First-principles data

Within HSE06 hybrid DFT, BaLaCuTeSeS [Pnma] is found to have a calculated band gap of 1.56 eV.

Within r2SCAN+rVV10, C25H34O3 [P1] is found to have an electrons per atom (filled shells, C 2p) of 2.9, a band centre from the valence band top (filled shells, C 2p) of -4.57 eV, an electrons per atom (filled shells, H 1s) of 0.7, a band centre from the valence band top (filled shells, H 1s) of -5.02 eV, an electrons per atom (filled shells, O 2p) of 4.3 and a band centre from the valence band top (filled shells, O 2p) of -4.57 eV.